Calculated properties

* a-SiO2 slab with 4.1 surface OH per nm², reaction OH* + toluidine → C7H8N* + H2O (toluidine = p-toluidine), 1.45 nm² supercell: ωB97M-V//r2SCAN+rVV10 (remark: not checked against measurements; one patch of a glass that a learned potential made; the slab has a lower form) reaction energy before product desorption, relative to the separated reactants -0.52 eV, reaction energy between isolated reactants and isolated products -0.03 eV, energy cost of desorbing the volatile by-product 0.49 eV
* gas-phase dissociative electron attachment e⁻ + aniline → C6H6N (SMILES [NH]c1ccccc1) + H⁻: PBE0-D3(BJ)//ωB97X-D3(BJ) (remark: not checked against measurements) 0 K thermochemical threshold energy 3.20 eV
* gaseous tBuSH, name: tert-butanethiol: CCSD(T)//ωB97X-D3(BJ) vertical ionization energy 9.10 eV, adiabatic ionization potential 8.98 eV
* an isolated pair of neutral Mn and Sr atoms, lowest electronic state found, relative to the separate atoms: scalar-relativistic CCSD(T) (remark: not checked against measurements) two-body interaction energy at 1.4 Å separation 20.48 eV, two-body interaction energy at 2.8 Å separation 1.093 eV, two-body interaction energy at 3 Å separation 0.578 eV
* HfCl4 on a (2×1)-O overlayer at threefold hollows on Mo(110), θ_O = 1/2 ML, intact molecule, surface coverage 0.89 nm^-2: r2SCAN+rVV10 (remark: at best metastable, as a reacted form is lower in r2SCAN+rVV10) slab deformation energy 0.54 eV, adsorbate strain energy (distortion/interaction analysis) 1.41 eV, interaction energy between the distorted adsorbate and distorted surface -4.40 eV, nonlocal dispersion contribution to the adsorption energy -0.69 eV, ΔZPE_ads 0.02 eV, highest-frequency harmonic mode of the adsorbate 373 1/cm
* diamond cubic Si, substitutional nitrogen dopant complexed with oxygen at an interstitial site, q = 0, S = 1/2, approximately C1 symmetry: DD-PBE0 on HSE06 geometries combined contribution of all nitrogen atoms to the net spin magnetisation 0.06 electrons, combined contribution of all oxygen atoms to the net spin magnetisation 0.01 electrons, combined contribution of all silicon atoms to the net spin magnetisation 0.94 electrons
* the gas-phase reaction InBr3 → InBr2 + Br: r2SCAN-D4//PBE0-D3(BJ) (remark: not checked against measurements) bond dissociation enthalpy, ΔH_298 302.1 kJ/mol
* m-phase Hf0.75Zr0.25O2 (P21/c), uncompensated V_O site fraction 1.56%, zero external stress, random alloy modelled by one Hf24Zr8O63 SQS: r2SCAN+rVV10 (remark: not checked against measurements) mean static relative permittivity at constant strain 17.9, mean optical dielectric constant 4.82, smallest principal component of the clamped static dielectric tensor 14.5, ε_2^S (static, ε_1^S ≤ ε_2^S ≤ ε_3^S, principal values) 18.6, largest eigenvalue of the static dielectric tensor at fixed strain 20.5
* gas-phase dissociative ionization e⁻ + W(NtBu)(NMe2) → W(NtBu)⁺ + NMe2 + 2 e⁻: PBE0-D3(BJ)//ωB97X-D3(BJ) (remark: not checked against measurements; a ground state's spin is unsure) 0 K thermochemical threshold energy 9.92 eV
* non-crystalline In-Ga oxide of metal composition In:Ga = 3:1, O atom (bonded to 4 In; 3.67 Å from the defect) at an O vacancy (charge +2; the missing O was bonded to 3 In and 1 Ga; nearest metals In at 2.2 Å, Ga at 2.3 Å, In at 2.3 Å, In at 2.8 Å and Ga at 3.1 Å): HSE06 on r2SCAN geometries (remark: such values missed their lab check; a learned potential made the glass) ¹⁷O quadrupole coupling constant (C_Q) 2.35 MHz
* α-Al2O3 (#167), silicon dopant on an oxygen site: G0W0 from r2SCAN + r2SCAN relaxation energies (remark: an unsure finite-size correction; the host's gap may be too narrow; not converged with the cell's size; not checked against measurements) (4+/6+) CTL above the VBM 2.10 eV, (3+/4+) CTL above the VBM 5.09 eV, (+/3+) CTL above the VBM 5.47 eV
* bare C54-TiSi2(001), C atom (in C8H21N2Si; bonded to N and 3 C; one of 2 alike) of reacted SiH2(NHtBu)2 (split into C8H21N2Si (on Si and Ti) and H (on Si)), coverage 0.64 per nm²: r2SCAN+rVV10 (remark: the thin slab distorts; the surface is metastable, as it has a lower form; other products may be lower) bond distance R(C–N) 1.52 Å, smallest bond length d(C–C) 1.52 Å, length of the longest carbon–carbon bond 1.53 Å, vertical offset Δz from the highest non-H atom of the pre-adsorption surface 3.5 Å
* gas-phase silylation reaction MoCl4 + SiH2Cl2 → Mo(SiHCl2)Cl3 + HCl: CCSD(T)//ωB97X-D3(BJ) (remark: not checked against measurements) enthalpy of reaction at 298 K 68.3 kJ/mol
* gaseous VF4⁻, triplet, anion of: vanadium tetrafluoride: ωB97X-D3(BJ) centre-to-ligand V–F distance 1.838 Å, smallest F–V–F valence angle 109 degrees, θ_max(F–V–F) 110 degrees
* SiCl3F adsorbed on the Ni/Si-terminated NiSi(111) surface: detailed balance with unit sticking on rev-vdW-DF2 (remark: this method missed its lab check on binding energies) log10 k_des(200 °C) in s⁻¹ 12.5, log10 k_des(300 °C) in s⁻¹ 13.0, log10 k_des(400 °C) in s⁻¹ 13.4
* Ti-doped polar orthorhombic HfO2 (Pca2₁) with Ti on 6.25% of cation sites, on a (111) polar-phase template at -3% epitaxial strain, in its own energetically favored orientation, one Hf30Ti2O64 quasirandom configuration: LDA (remark: not checked against measurements) shortest cell edge in the pseudocubic setting 4.913 Å, intermediate pseudocubic lattice parameter 4.925 Å, longest pseudocubic lattice constant 5.103 Å
* amorphous InGaZnO_x (In/Ga/Zn molar ratio 4/2/3), In atom (bonded to 5 O; 3.78 Å from the defect) at interstitial H (charge +1; as a hydroxyl; nearest metals Zn at 2.5 Å, In at 2.6 Å, Ga at 2.6 Å, In at 3.3 Å and Ga at 3.4 Å): LAK on r2SCAN geometries (remark: such values missed their lab check, which had only other elements; a learned potential made the glass; includes a lasting rearrangement of the glass) ¹¹⁵In C_Q 208 MHz
* amorphous InGaZnO_x (In/Ga/Zn molar ratio 5/1/6), O atom (bonded to 4 Zn at 1.90 to 2.02 Å), defect-free quenched configuration #2: HSE06 on r2SCAN geometries (remark: such values missed their lab check; a learned potential made the glass) ¹⁷O quadrupole coupling constant (C_Q) -1.72 MHz
* attack of HF2⁻(aq) that breaks the Y–O bond of Y(OH)2(H2O)-OSi(OH)3 (a cluster representing yttrium silicate), microsolvated by 3 extra waters, 1 mol/L etchant, metal binds the entering ligand first: ωB97M-V/SMD//B3LYP-D4 (remark: this method missed its lab check; the change with temperature is unreliable; the metal has fewer neighbors than in many solids, so may react far more easily than its film; the metal may hold too few waters; ωB97M-V's barriers on metals are below measured ones; forms with a further bridge, which can be much lower, were left out) maximum Gibbs energy rise from the reactants or any minimum to a later transition state at 80 °C 48.8 kJ/mol, log₁₀(k_TST/s⁻¹) per bond (80 °C, [etchant] = 1 M) 5.6
* hydroxylated m-ZrO2(-111) surface (4.5 bridging OH/nm²), reaction C3H9Si* + H2O → C3H10OSi + H* at a full inhibitor layer of (dimethylamino)trimethylsilane (bound by SiMe3(NMe2) + H* → SiC3H9* + C2H7N; 3.0 per nm²), 1.33 nm² slab cell, gas phase at 10 Pa: transition-state theory on ωB97M-V//r2SCAN+rVV10 (remark: r2SCAN+rVV10 missed its lab check on layers' densities and losses; a lower path may exist; with estimated vibrations) log10 of the net rate per site in s⁻¹ at 150 °C, ignoring competing reactions -5.8, log10 of the net rate per site in s⁻¹ at 250 °C, ignoring competing reactions -4.7, log10 of the net rate per site in s⁻¹ at 350 °C, ignoring competing reactions -3.9, log10 of the net rate per site in s⁻¹ at 450 °C, ignoring competing reactions -3.4
* Ruddlesden-Popper Sr5Ti4O13, (001) film at 0% biaxial strain, space group Ccce, the ideal Ruddlesden-Popper cell's axes a ≤ b: LDA (remark: not checked against measurements; functionals disagree on whether it's polar) ionic contribution to the polarization based on formal charges 0.0 μC cm⁻²
* CF3Br → CF3 + Br (gas phase): r2SCAN-D4//ωB97X-D3(BJ) (remark: not checked against measurements) energy required to break the bond at T = 0 K 2.91 eV
* CO on Rh(111) in the presence of 9.9 nm⁻² of preadsorbed CO, surface cell area 1.01 nm²: rev-vdW-DF2 Bader net charge Q_ads -0.01 e, work function change upon adsorption, ΔΦ -0.01 eV, harmonic ν_max of the adsorbate 2041 1/cm
* the Cu adatom on Al-terminated C2/m CuAl(11-1), top atoms shifted to the lowest form found in the cut's own cell, cell with β = 125°: PBEsol + transition-state theory with r2SCAN vibrations (remark: the same calculation in r2SCAN missed its lab check on pure metals' adatoms; its lowest form is Cu on Al's site plus Al adatom; a lower form of the defect may exist; this form of the face wouldn't be stable in equilibrium; the path runs obliquely to this direction) base-10 logarithm of the defect diffusion coefficient (cm²/s) parallel to [1-10] at 300 °C -8.1, decimal logarithm of the thickness-weighted surface mass diffusivity δD in cm³/s at 100 °C, [1-10] direction, in the stoichiometric crystal -26.2, decimal logarithm of the thickness-weighted surface mass diffusivity δD in cm³/s at 300 °C, [1-10] direction, in the stoichiometric crystal -20.7, decimal logarithm of the thickness-weighted surface mass diffusivity δD in cm³/s at 400 °C, [1-10] direction, in the stoichiometric crystal -19.1